DFT results

Cu5Sc5O13 (space group P1), (211) surface, ending in O over O and 3 O, from the bulk band edges | DFT-HSE06 | ionization energy 5.72 eV
Zn₃BeO₄ (space group Pmn2₁), O vacancy, crystallographic site 4b, atomic coordinates (0.22, 0.68, 0.6) | DFT-HSE06 (remark: further charges may be stable) | transition level above valence band (+2/0) 1.95 eV | transition level below conduction band (+2/0) 1.54 eV
La₆SnP₄ (space group Cmcm), (001) slab, top layer half a plane of LaSn, then La | r²SCAN+rVV10 | surface energy 1.06 J/m2
Zn₂WO₄ (space group C2/c), Co-on-Zn substitution | r²SCAN with HSE06 band edges | zero phonon line (hole capture at charge -1) 1.09 eV | relaxation energy (hole capture at charge -1) 0.80 eV | mean phonon energy (hole capture at charge -1) 20 meV | classical barrier to nonradiative capture (hole capture at charge -1) 0.03 eV